Computed values

| formula | space group | system | theory | remark | mean electron effective mass [m_e] | experimental value |
|---|---|---|---|---|---|---|
| In2AlP2As | Cm, #8 | - | r2SCAN meta-GGA | - | 0.11 | - |
| ordered Hf0.5Zr0.25Ti0.25O2 | P-4m2, #115 | - | WC | - | 1.29 | - |
| Mg2SnSiO6 | R3 | +3% uniaxial strain along [0001] | r2SCAN meta-GGA | - | 0.39 | - |
| Pb2SnTiO6 | Pmm2, #25 | strained +6.75% in shear between [100] and [001] | DFT (PBE) | - | 0.88 | - |
| sarcopside-type Ni3P2O8 | P21/c | +3% uniaxial strain along [010] | DFT (PBEsol) | doubtful | 3.11 | - |
| YSc2InN4 | I-4m2, #119 | - | DFT (PBEsol) | - | 0.28 | - |
| Cd6Se5Te | Cm, #8 | -1.6% (100) biaxial strain | DFT-LDA | doubtful: the gap is so narrow that the bands may be inverted | 0.04 | - |
| In2YAlN4 | Pm | - | DFT (PBEsol) | - | 0.14 | - |
| 4H-GeC | - | -1% (0001) biaxial strain | LDA+SOC | - | 0.40 | - |
| TiO2 | Fm-3m, #225 | fixed HfO2 cell | r2SCAN+SOC | - | 1.06 | unstrained TiO2 (anatase, I41/amd): electron mass 1 m_e (smallest effective mass, slightly oxygen-deficient) |
| BaCdAsF | P4/nmm, #129 | - | r2SCAN meta-GGA | - | 0.25 | - |
| cubic CaTiO3 | Pm-3m | - | LAK | - | 0.63 | - |
| HfZr3O8 | Cmmm | - | optB88-vdW | - | 0.85 | - |
| ordered Ge0.25Si0.75O2 | P3, #143 | -1.6% uniaxial strain parallel to [0001] | DFT-LDA | - | 1.42 | - |
| ordered In1.5Ga0.5O3 | R3, #146 | -1.6% (0001) biaxial strain | SCAN | - | 0.20 | - |
| Ba2TiSnO6 | Amm2, #38 | +0.8% uniaxial strain parallel to [100] | DFT (PBEsol) | - | 0.39 | - |